DFT results

| compound | space group | measured | method | remark | total magnetic moment per atom [μB per atom] |
|---|---|---|---|---|---|
| MnSO4 | Cmcm | - | HSEsol | in its own antiferromagnetic order | 0.00 |
| GdAg2 | I4/mmm | - | AM05 | in its own antiferromagnetic order | 0.00 |
| columbite-type NiNb2O6 | - | - | AM05 | in its own antiferromagnetic order | 0.00 |
| inverse spinel MgFe2O4 | Imma | MgFe2O4 (spinel, Fd-3m): saturation moment per atom 0.157 μB | r2SCAN+rVV10 | - | 0.00 |
| Rh2Si | Pnma | - | DFT-PBE | - | 0.00 |
| Fe2As | P4/nmm | - | DFT-PBE | in its own antiferromagnetic order | 0.00 |
| Ni2TiAl | Fm-3m | - | LAK | in its own antiferromagnetic order | 0.00 |
| alpha-Sm | - | - | DFT-PBE | 4f moments left out | 0.00 |